Simulation summary

WMn3P2As2 [Pm, No. 6] (+3.6% (001) biaxial strain) was studied in DFT-LDA, where its density of electronic states g(E) within roughly 0.2 eV on either side of the Fermi level equals 0.619 states/eV per atom, its spin polarisation near the Fermi level equals -18.00 % and its largest atomic spin magnetic moment equals 2.001 μB.
Within DFT (PBE), the lutetium cobalt boride LuCo3B2 [P6/mmm, No. 191] is found to have a density of electronic states g(E) within roughly 0.2 eV on either side of the Fermi level of 0.540 states/eV per atom.
Ti2AgAl5 intermetallic [P2, No. 3] was studied in r2SCAN meta-GGA, where its density of electronic states g(E) within roughly 0.2 eV on either side of the Fermi level equals 0.583 states/eV per atom.
V2HfC2Si [P3m1, No. 156] (ε_biax = -3.6% in the (0001) plane, all other strains zero) was studied in AM05, where its density of electronic states g(E) within roughly 0.2 eV on either side of the Fermi level equals 0.680 states/eV per atom.
AgCu2Sn intermetallic [Amm2, No. 38] (+1.5% (100) biaxial strain) was studied in MS2, where its density of electronic states g(E) within roughly 0.2 eV on either side of the Fermi level equals 0.254 states/eV per atom.
Within DFT (PBEsol), PtRhCu2 [R3m] is found to have a density of electronic states g(E) within roughly 0.2 eV on either side of the Fermi level of 1.063 states/eV per atom and a Fermi velocity averaged over the Fermi surface of 3.369 10⁵ m/s.
Within DFT (PBEsol), Sc3TiN4 [Pm-3m] (+3% uniaxial strain along [111], other dimensions held) is found to have a density of electronic states g(E) within roughly 0.2 eV on either side of the Fermi level of 0.166 states/eV per atom, an energy relative to the unstrained structure of 13.63 meV/atom and a σ (uniaxial, tension positive) of 13.56 GPa.
the strontium titanium niobium oxide Sr2TiNbO6 [P4/mmm, No. 123] was studied in LAK, where its density of electronic states g(E) within roughly 0.2 eV on either side of the Fermi level equals 0.209 states/eV per atom.
the scandium ruthenium phosphide ScRuP [P-62m, No. 189] was studied in DFT (PBE), where its density of electronic states g(E) within roughly 0.2 eV on either side of the Fermi level equals 0.330 states/eV per atom.
MgPd6Au [P4/mmm] (+4.5% biaxial strain in the (110) plane) was studied in vdW-DF-C09, where its density of electronic states g(E) within roughly 0.2 eV on either side of the Fermi level equals 0.992 states/eV per atom.
Within DFT (PBEsol), the lead iron tin oxide PbFe2SnO6 [Fm-3m, No. 225] is found to have a density of electronic states g(E) within roughly 0.2 eV on either side of the Fermi level of 0.406 states/eV per atom, a spin polarisation near the Fermi level of -5.19 % and a largest atomic spin magnetic moment of 2.661 μB.
Within DFT (PBE), the sodium chromium molybdenum sulfide NaCrMoS4 [P2/m, No. 10] (remark: doubtful) is found to have a density of electronic states g(E) within roughly 0.2 eV on either side of the Fermi level of 0.313 states/eV per atom, a spin polarisation near the Fermi level of -48.04 % and a largest atomic spin magnetic moment of 2.349 μB.
the lithium rhodium silicide LiRh2Si2 [P4/mbm, No. 127] was studied in r2SCAN meta-GGA, where its density of electronic states g(E) within roughly 0.2 eV on either side of the Fermi level equals 0.213 states/eV per atom.
Within DFT (PBE), B1 hafnium nitride (-1.2% (001) biaxial strain) is found to have a density of electronic states g(E) within roughly 0.2 eV on either side of the Fermi level of 0.292 states/eV per atom and a Fermi velocity averaged over the Fermi surface of 11.10 10⁵ m/s.
the manganese vanadium oxide MnVO4 [Cmmm, No. 65] (-1% (001) biaxial strain) was studied in DFT (PBE), where its density of electronic states g(E) within roughly 0.2 eV on either side of the Fermi level equals 0.453 states/eV per atom, its spin polarisation near the Fermi level equals 12.83 %, its largest atomic spin magnetic moment equals 2.818 μB, its energy relative to the unstrained structure equals 2.432 meV/atom and its mean biaxial stress (tension positive) equals -3.659 GPa.
BaPb [Cmcm] (-0.8% biaxial strain in the (001) plane) was studied in rSCAN, where its density of electronic states g(E) within roughly 0.2 eV on either side of the Fermi level equals 0.345 states/eV per atom.